DFT results

r2SCAN shifted to the HSE06 gap predicts that LaAsO3 (P2_1/c) has a long-wavelength refractive index of 2.00, an ε∞ of 4.01, a RI at 589 nm of 2.05, a birefringence in the long-wavelength limit of 0.079, a birefringence at a wavelength of 589 nm of 0.083 and an Abbe number of 34. r2SCAN+rVV10 shifted to the HSE06 gap gives NpIn2RbBr6 (R3) a long-wavelength refractive index of 1.87, an ε∞ of 3.51, a RI at 589 nm of 1.92, a birefringence in the long-wavelength limit of 0.009, a birefringence at a wavelength of 589 nm of 0.007 and an Abbe number of 24. r2SCAN+U shifted to the HSE06 gap gives InNiBi2O6 (Pc) a long-wavelength refractive index of 2.83, an ε∞ of 7.98, a RI at 589 nm of 2.22, a birefringence in the long-wavelength limit of 0.070, a birefringence at a wavelength of 589 nm of 0.133 and an E_onset (direct absorption, α = 1/μm) of 1.16 eV. r2SCAN shifted to the HSE06 gap predicts that LaAlB2O6 (R-3) has a long-wavelength refractive index of 1.74, an ε∞ of 3.02, a RI at 589 nm of 1.75, a birefringence in the long-wavelength limit of 0.052, a birefringence at a wavelength of 589 nm of 0.053 and an Abbe number of 70. r2SCAN+rVV10 shifted to the HSE06 gap gives Pb4O2SBr2 (C2/m) a long-wavelength refractive index of 2.54, an ε∞ of 6.46, a RI at 589 nm of 2.75, a birefringence in the long-wavelength limit of 0.180, a birefringence at a wavelength of 589 nm of 0.259 and an E_onset (direct absorption, α = 1/μm) of 2.56 eV. r2SCAN+rVV10 shifted to the HSE06 gap gives MgRuCl6 (P-31m) a long-wavelength refractive index of 2.05, an ε∞ of 4.22, a RI at 589 nm of 2.08, a birefringence in the long-wavelength limit of 0.054, a birefringence at a wavelength of 589 nm of 0.250 and an E_onset (direct absorption, α = 1/μm) of 1.90 eV. r2SCAN+rVV10 shifted to the HSE06 gap gives C5H13ClN2O (P2_1) a long-wavelength refractive index of 1.61, an ε∞ of 2.58, a RI at 589 nm of 1.62, a birefringence in the long-wavelength limit of 0.084, a birefringence at a wavelength of 589 nm of 0.089 and an Abbe number of 59. r2SCAN+rVV10 shifted to the HSE06 gap predicts that PbO (Cmce) has a long-wavelength refractive index of 2.56, an ε∞ of 6.55, a RI at 589 nm of 2.77, a birefringence in the long-wavelength limit of 0.154, a birefringence at a wavelength of 589 nm of 0.242 and an E_onset (direct absorption, α = 1/μm) of 2.80 eV. Experiment gives PbO (litharge, P4/nmm) a refractive index of 2.665. Experiment gives PbO (phase not stated) a size of the birefringence of 0.13. r2SCAN shifted to the HSE06 gap gives Sn5SrBa4O15 (P4/mmm) a long-wavelength refractive index of 1.98, an ε∞ of 3.92, a RI at 589 nm of 2.03, a birefringence in the long-wavelength limit of 0.000, a birefringence at a wavelength of 589 nm of 0.000 and an Abbe number of 24. r2SCAN+rVV10 shifted to the HSE06 gap gives C6H4BO2Br (C2/c) a long-wavelength refractive index of 1.78, an ε∞ of 3.17, a RI at 589 nm of 1.82, a birefringence in the long-wavelength limit of 0.421, a birefringence at a wavelength of 589 nm of 0.468 and an Abbe number of 25. r2SCAN+U shifted to the HSE06 gap predicts that Fe2(OH)3Cl (C2/m) has a long-wavelength refractive index of 1.75, an ε∞ of 3.05, a RI at 589 nm of 1.78, a birefringence in the long-wavelength limit of 0.027, a birefringence at a wavelength of 589 nm of 0.030 and an Abbe number of 36. r2SCAN+U shifted to the HSE06 gap gives TiGdO3 (Pnma) a long-wavelength refractive index of 2.29, an ε∞ of 5.25, a RI at 589 nm of 2.58, a birefringence in the long-wavelength limit of 0.090, a birefringence at a wavelength of 589 nm of 0.278 and an E_onset (direct absorption, α = 1/μm) of 2.31 eV. r2SCAN+U shifted to the HSE06 gap predicts that ZnCoPuO6 (P-31c) has a long-wavelength refractive index of 2.58, an ε∞ of 6.67, a RI at 589 nm of 2.83, a birefringence in the long-wavelength limit of 0.285, a birefringence at a wavelength of 589 nm of 0.319 and an E_onset (direct absorption, α = 1/μm) of 2.49 eV. r2SCAN shifted to the HSE06 gap gives SnZn2GeN4 (Pmn2_1) a long-wavelength refractive index of 2.36, an ε∞ of 5.59, a RI at 589 nm of 2.61, a birefringence in the long-wavelength limit of 0.037, a birefringence at a wavelength of 589 nm of 0.034 and an E_onset (direct absorption, α = 1/μm) of 2.01 eV. r2SCAN shifted to the HSE06 gap predicts that CuBiCsF6 (P1) has a long-wavelength refractive index of 1.49, an ε∞ of 2.23, a RI at 589 nm of 1.50, a birefringence in the long-wavelength limit of 0.043, a birefringence at a wavelength of 589 nm of 0.046 and an Abbe number of 69. r2SCAN+U shifted to the HSE06 gap gives SnMnSr2O6 (Fm-3m) a long-wavelength refractive index of 2.19, an ε∞ of 4.78, a RI at 589 nm of 2.30, an E_onset (direct absorption, α = 1/μm) of 3.15 eV, a calculated absorption edge offset above Eg of 1.08 eV and an E_onset (direct absorption, α = 10/μm) of 3.62 eV. r2SCAN+rVV10 shifted to the HSE06 gap predicts that NpAg2Rb2Te4 (C2/m) has a long-wavelength refractive index of 2.82, an ε∞ of 7.93, a RI at 589 nm of 2.58, a birefringence in the long-wavelength limit of 0.452, a birefringence at a wavelength of 589 nm of 0.301 and an E_onset (direct absorption, α = 1/μm) of 1.09 eV. r2SCAN+rVV10 shifted to the HSE06 gap predicts that C14H21BrO3 (P2_1) has a long-wavelength refractive index of 1.68, an ε∞ of 2.81, a RI at 589 nm of 1.69, a birefringence in the long-wavelength limit of 0.080, a birefringence at a wavelength of 589 nm of 0.086 and an Abbe number of 62. r2SCAN+U shifted to the HSE06 gap gives AlFeAg2O4 (P-3m1) a long-wavelength refractive index of 2.35, an ε∞ of 5.54, a RI at 589 nm of 2.51, a birefringence in the long-wavelength limit of 0.086, a birefringence at a wavelength of 589 nm of 0.128 and an E_onset (direct absorption, α = 1/μm) of 2.82 eV. r2SCAN+U shifted to the HSE06 gap predicts that Cr2HgO4 (Fd-3m) has a long-wavelength refractive index of 2.27, an ε∞ of 5.17, a RI at 589 nm of 2.39, an E_onset (direct absorption, α = 1/μm) of 3.11 eV, a calculated absorption edge offset above Eg of 0.69 eV and an E_onset (direct absorption, α = 10/μm) of 3.39 eV. r2SCAN shifted to the HSE06 gap gives Al3LuCaO7 (P2_1) a long-wavelength refractive index of 1.72, an ε∞ of 2.97, a RI at 589 nm of 1.74, a birefringence in the long-wavelength limit of 0.013, a birefringence at a wavelength of 589 nm of 0.015 and an Abbe number of 56. r2SCAN+rVV10 shifted to the HSE06 gap predicts that Nd(NH2SO3)3·2H2O (P-1) has a long-wavelength refractive index of 1.60, an ε∞ of 2.57, a RI at 589 nm of 1.62, a birefringence in the long-wavelength limit of 0.026, a birefringence at a wavelength of 589 nm of 0.027 and an Abbe number of 76. r2SCAN+rVV10 shifted to the HSE06 gap gives C4H4Mo2N2O6 (Pbca) a long-wavelength refractive index of 2.13, an ε∞ of 4.55, a RI at 589 nm of 2.24, a birefringence in the long-wavelength limit of 0.046, a birefringence at a wavelength of 589 nm of 0.105 and an E_onset (direct absorption, α = 1/μm) of 3.02 eV. r2SCAN shifted to the HSE06 gap gives Y4CaS7 (Cm) a long-wavelength refractive index of 2.43, an ε∞ of 5.88, a RI at 589 nm of 2.57, a birefringence in the long-wavelength limit of 0.100, a birefringence at a wavelength of 589 nm of 0.130 and an E_onset (direct absorption, α = 1/μm) of 2.93 eV.